DFT results

1. NiWP2 (space group P63/mmc): mBEEF formation energy per atom -0.4 eV/atom